Task: estimate the r2SCAN+rVV10 result for Cs₂MgInSb₂ in Ibam.
Answer: interband imaginary permittivity ε″ at 0.5 eV 0.02, interband imaginary permittivity ε″ at 0.75 eV 0.07, interband imaginary permittivity ε″ at 1 eV 0.62, interband imaginary permittivity ε″ at 1.25 eV 7.2, interband imaginary permittivity ε″ at 1.5 eV 8.4 and interband imaginary permittivity ε″ at 2 eV 12

Q: What does r²SCAN give for Zr4C3As in P63/mmc?
A: The interband imaginary permittivity ε″ at 3 eV is 13 and the interband imaginary permittivity ε″ at 5 eV is 9.2.

Task: estimate the r²SCAN result for ordered In₀.₁₂₅Ga₀.₇₅Al₀.₁₂₅ in Amm2.
Answer: interband imaginary permittivity ε″ at 3 eV 5.3 and interband imaginary permittivity ε″ at 5 eV 1.5

Q: What does r²SCAN give for HfZr₄Ag in P4/mmm?
A: The interband imaginary permittivity ε″ at 0.5 eV is 92, the interband imaginary permittivity ε″ at 0.75 eV is 61, the interband imaginary permittivity ε″ at 1 eV is 42, the interband imaginary permittivity ε″ at 1.25 eV is 34, the interband imaginary permittivity ε″ at 1.5 eV is 29 and the interband imaginary permittivity ε″ at 2 eV is 21.

Q: What does r²SCAN give for Hf₂Pd₃ in C2/m?
A: The interband imaginary permittivity ε″ at 3 eV is 12 and the interband imaginary permittivity ε″ at 5 eV is 13.

Task: estimate the r²SCAN result for TaWMo₂ in Imm2.
Answer: interband imaginary permittivity ε″ at 0.5 eV 38, interband imaginary permittivity ε″ at 0.75 eV 33, interband imaginary permittivity ε″ at 1 eV 35, interband imaginary permittivity ε″ at 1.25 eV 35, interband imaginary permittivity ε″ at 1.5 eV 31 and interband imaginary permittivity ε″ at 2 eV 24

Task: estimate the r²SCAN result for Sr₂Pd₃SnAs₄ in P4̄m2.
Answer: interband imaginary permittivity ε″ at 3 eV 11 and interband imaginary permittivity ε″ at 5 eV 7.9

Task: estimate the r²SCAN result for La₄Rh₇P₆ in Im3̄m.
Answer: interband imaginary permittivity ε″ at 3 eV 13 and interband imaginary permittivity ε″ at 5 eV 9.6

Q: What does r²SCAN give for Hf₃MnIr₂ in P4/mmm?
A: The interband imaginary permittivity ε″ at 3 eV is 18 and the interband imaginary permittivity ε″ at 5 eV is 13.

Task: estimate the r²SCAN result for FeRh4Ge2 in R-3m.
Answer: interband imaginary permittivity ε″ at 3 eV 17 and interband imaginary permittivity ε″ at 5 eV 7.7

Q: What does r²SCAN give for RuPd2Pt2 in R-3m?
A: The interband imaginary permittivity ε″ at 3 eV is 13 and the interband imaginary permittivity ε″ at 5 eV is 5.0.

Task: estimate the r²SCAN result for La₄Ru₂Zn₃ in C2/m.
Answer: interband imaginary permittivity ε″ at 3 eV 15 and interband imaginary permittivity ε″ at 5 eV 6.3

Task: estimate the r²SCAN result for Ba₂Ag₆Ga₃ in P6̄2m.
Answer: interband imaginary permittivity ε″ at 0.5 eV 71, interband imaginary permittivity ε″ at 0.75 eV 39, interband imaginary permittivity ε″ at 1 eV 37, interband imaginary permittivity ε″ at 1.25 eV 28, interband imaginary permittivity ε″ at 1.5 eV 22 and interband imaginary permittivity ε″ at 2 eV 19

Task: estimate the r²SCAN result for Hf2FePt in P4/mmm.
Answer: interband imaginary permittivity ε″ at 0.5 eV 44, interband imaginary permittivity ε″ at 0.75 eV 29, interband imaginary permittivity ε″ at 1 eV 21, interband imaginary permittivity ε″ at 1.25 eV 18, interband imaginary permittivity ε″ at 1.5 eV 17 and interband imaginary permittivity ε″ at 2 eV 17

Q: What does r²SCAN give for Ca₃Rh in Pnma?
A: The interband imaginary permittivity ε″ at 3 eV is 7.1 and the interband imaginary permittivity ε″ at 5 eV is 2.3.

Task: estimate the r²SCAN result for La₂Ni₃Ga₆ in P6̄2m.
Answer: interband imaginary permittivity ε″ at 0.5 eV 115, interband imaginary permittivity ε″ at 0.75 eV 82, interband imaginary permittivity ε″ at 1 eV 42, interband imaginary permittivity ε″ at 1.25 eV 27, interband imaginary permittivity ε″ at 1.5 eV 19 and interband imaginary permittivity ε″ at 2 eV 10